First-principles data

[rev-vdW-DF2] ordered NbAs1.5P0.5 (Cm), (010) slab, 8.3 Å film (remark: doubtful): electron work function = 4.7 eV
[r²SCAN+D3(BJ)] NbO4V (P21/c), (010) slab, 9.4 Å film: electron work function = 5.6 eV
[PBEsol] Sc3InN4 (R-3m), (11-20) surface, 4.8 Å film: electron work function = 3.7 eV
[r2SCAN] AsBrSb4Te4, neutral antimony vacancy (site 4 of 4) in a sheet, 20-atom cell (remark: doubtful): electron work function = 5.0 eV
[PBE] alpha-ThSi2-type lanthanum disilicide, (100) slab, 4.3 Å film: electron work function = 2.9 eV
[WC] hcp copper, (0001) slab, 10.3 Å film: electron work function = 4.9 eV [observed: Cu (Fm-3m): work function = 4.48 eV (clean surface)]
[PBEsol] LiRuIn2 (Fm-3m), (110) surface, 4.5 Å film: electron work function = 4.0 eV
[PBE+D3(BJ)] Hf3S5Te (Cm), two-dimensional structure, 2 layers: electron work function = 5.0 eV
[PBEsol] AuPt (R-3m), (10-10) slab, 6.5 Å film: electron work function = 5.6 eV
[PBEsol] WC-type VN (P-6m2), (11-20) surface, 6.8 Å film: electron work function = 4.1 eV [observed: VN (Fm-3m): work function = 2.75 eV (thermionic emission)]
[PBEsol] Co2PtAl (Pmmm), (110) surface, 8.5 Å film: electron work function = 5.0 eV
[PBEsol] Ge3Sn4 (C2/m), (001) slab, 6.2 Å film: electron work function = 4.1 eV
[PBEsol] BrCl2CsCu (Cmcm), (100) slab, 7.2 Å film: electron work function = 5.5 eV
[optB88-vdW] HfCo, (110) film, about 9 Å thick: electron work function = 4.2 eV
[r2SCAN] ZrSnTe10, sheet (remark: doubtful): electron work function = 5.2 eV
[revPBE+D3(BJ)] AuAlTe2 (R3m), (11-20) surface, 6.7 Å film: electron work function = 4.7 eV